Computed values

Cr2P (space group Imm2), no spin by r2SCAN+rVV10 → computed band gap 0.00 eV
AlB₁₅Co₈O₃₂ (space group P1) by r2SCAN+U → density 4.32 g/cm³, energy above competing phases 72 meV/atom
HfOZr₃ (space group R3̄), slab: large by r2SCAN → adsorption energy of F by r2SCAN -3.367 eV
Al₄O₈Si (space group C2/m), (201̄) slab by r2SCAN → ionization energy 8.50 eV
MgNi₇S₁₆ (space group R3̄) by r2SCAN → volume 15.8 Å³/atom
NO₂RaTa (space group P4/mmm) by r2SCAN+rVV10 → volume 14.1 Å³/atom
Ba2Ta2O7 (space group Cmcm), Sn on Ta's site by r2SCAN, against HSE06's band edges → defect's donor level, below the conduction-band bottom 2.82 eV
γ-magnesium orthogermanate, Li in an interstitial position by the study of a defect (r2SCAN, against HSE06's band edges, with one trapped carrier's self-interaction removed) → defect's formation energy in mid-gap, under the growth that favours it 1.70 eV, interstitial's formation energy in mid-gap, from its element -0.20 eV